Computed values

Within r²SCAN, Rh (rhodium) [Fm-3m, cubic] ((111)[11-2] shear at a constant hydrostatic pressure of 4 GPa, other stress components relaxed, stress and strain relative to the hydrostatic state) is found to have a length of the most stretched Rh–Rh bond at 14% shear strain of 2.875 Å and a length of the most stretched Rh–Rh bond at 17.5% shear strain of 2.936 Å.